BiPd [P63/mmc]; WC (remark: doubtful: it includes the strain energy of another functional's geometry); formation energy -0.3 eV per atom